{"formula": "MnH2Cl4", "sg": "C2/m", "xc": "HSE06 hybrid DFT", "largest magnitude of the magnetisation integrated over one Mn-centred atomic sphere [μB]": 4.48}
{"formula": "LiCuInF6", "sg": "P42nm", "xc": "HSE06 hybrid DFT", "largest magnitude of the magnetisation integrated over one Cu-centred atomic sphere [μB]": 0.85}
{"formula": "LaAg6F12", "sg": "R-3", "xc": "HSE06 hybrid DFT", "largest magnitude of the magnetisation integrated over one Ag-centred atomic sphere [μB]": 0.33, "largest magnitude of the magnetisation integrated over one F-centred atomic sphere [μB]": 0.13}
{"formula": "Sr3LaCr2O8", "sg": "Amm2", "xc": "HSE06 hybrid DFT", "largest magnitude of the magnetisation integrated over one Cr-centred atomic sphere [μB]": 2.33}
{"formula": "Mg2Ni9O13", "sg": "C2/m", "xc": "HSE06 hybrid DFT", "largest magnitude of the magnetisation integrated over one Ni-centred atomic sphere [μB]": 1.68, "largest magnitude of the magnetisation integrated over one O-centred atomic sphere [μB]": 0.11}
{"formula": "Sr2V3O9", "sg": "Cc", "xc": "HSE06 hybrid DFT", "largest magnitude of the magnetisation integrated over one V-centred atomic sphere [μB]": 0.72}
{"formula": "Rb2AgF6", "sg": "I4/mmm", "xc": "HSE06 hybrid DFT", "largest magnitude of the magnetisation integrated over one Ag-centred atomic sphere [μB]": 0.37, "largest magnitude of the magnetisation integrated over one F-centred atomic sphere [μB]": 0.24}
{"formula": "Sr3CaIr2O9", "sg": "P21/c", "xc": "HSE06 hybrid DFT", "largest magnitude of the magnetisation integrated over one Ir-centred atomic sphere [μB]": 0.89, "largest magnitude of the magnetisation integrated over one O-centred atomic sphere [μB]": 0.19}
{"formula": "Ba5(O2)(PO4)3", "sg": "P63/m", "xc": "HSE06 hybrid DFT", "largest magnitude of the magnetisation integrated over one O-centred atomic sphere [μB]": 0.30}
{"formula": "KCuMoCl6", "sg": "C2/c", "xc": "HSE06 hybrid DFT", "largest magnitude of the magnetisation integrated over one Mo-centred atomic sphere [μB]": 2.05, "largest magnitude of the magnetisation integrated over one Cu-centred atomic sphere [μB]": 0.67}
{"formula": "Ce4Mn4O11", "sg": "Pm", "xc": "HSE06 hybrid DFT", "largest magnitude of the magnetisation integrated over one Mn-centred atomic sphere [μB]": 4.05, "largest magnitude of the magnetisation integrated over one Ce-centred atomic sphere [μB]": 0.94}
{"formula": "FrMnAlF6", "sg": "Imma", "xc": "HSE06 hybrid DFT", "largest magnitude of the magnetisation integrated over one Mn-centred atomic sphere [μB]": 4.24}
{"formula": "Ag3(AsO4)2", "sg": "P1", "xc": "HSE06 hybrid DFT", "largest magnitude of the magnetisation integrated over one Ag-centred atomic sphere [μB]": 0.50, "largest magnitude of the magnetisation integrated over one O-centred atomic sphere [μB]": 0.19}
{"formula": "CuFe2Ti3(PO4)6", "sg": "P1", "xc": "HSE06 hybrid DFT", "largest magnitude of the magnetisation integrated over one Fe-centred atomic sphere [μB]": 3.55, "largest magnitude of the magnetisation integrated over one Cu-centred atomic sphere [μB]": 0.82}
{"formula": "Ni3TeSe", "sg": "P21/m", "xc": "HSE06 hybrid DFT", "largest magnitude of the magnetisation integrated over one Ni-centred atomic sphere [μB]": 0.83, "largest magnitude of the magnetisation integrated over one Se-centred atomic sphere [μB]": 0.11}
{"formula": "Rb2NbF6", "sg": "P-3m1", "xc": "HSE06 hybrid DFT", "largest magnitude of the magnetisation integrated over one Nb-centred atomic sphere [μB]": 0.49}